First-principles data

WGe2 in I4/mmm, #139, uniaxially strained by +0.75% along [001]; MACE-MPA-0 (machine-learned potential); volume 15.6 Å³ per atom
fluorite-type PtAl2 in Fm-3m; PET-MAD-S 1.6 (machine-learned potential) (remark: without LO-TO splitting); highest zone-center phonon frequency 286 cm⁻¹
Sr2AlTaO6 in C2/m, +3% uniaxial strain along [010], other dimensions held; PET-OMat-S (machine-learned potential); energy relative to the unstrained cell 9.954 meV/atom; uniaxial stress, positive in tension 8.540 GPa
CaPdBr6 in R-3, #148; DFT (PBE) (remark: without LO-TO splitting); highest zone-center phonon frequency 227 cm⁻¹